First-principles data

HSE06 ΔSCF on r²SCAN+rVV10 geometries run on HfO2 (amorphous, 6.7 surface OH per nm²), Hf atom (bonded to 4 I, and to 2 O of the surface) of intact adsorbed HfI4, adsorbed at a surface density of 0.84 × 10¹⁴ per cm² (remark: its lab check passed, but had no case like this; one small patch, and a learned potential made the glass; its calibration, in a metal, may not carry over; less sure for a transition metal in a compound) finished: Hf 4f7/2 XPS binding energy referred to the vacuum level of the surface before adsorption and calibrated to a single measured peak = 21.46 eV